{"compound": "CrIn2O6Sc", "space_group": "R3, No. 146", "system": "Ga at the In position (site 2 of 2), on 1 of 8 sublattice sites", "method": "r2SCAN+rVV10", "M_tot per cell [μB]": 12, "maximum atom-resolved spin moment [μB]": 2.585}
{"compound": "tetragonal WO3", "space_group": "P4/ncc", "system": "Al substituting for W, 1 in 8", "method": "r²SCAN", "remark": "doubtful", "M_tot per cell [μB]": 3}
{"compound": "MgNi2IrO6", "space_group": "R3", "system": "Co substituting for Ni (site 1 of 2), 1 in 8", "method": "r2SCAN+rVV10", "M_tot per cell [μB]": 11, "maximum atom-resolved spin moment [μB]": 1.385}
{"compound": "Mg3O8Sn5", "space_group": "P4mm, No. 99", "system": "Ga at the Sn position (site 1 of 4), on 1 of 10 sublattice sites", "method": "rVV10", "M_tot per cell [μB]": 1, "maximum atom-resolved spin moment [μB]": 0.116}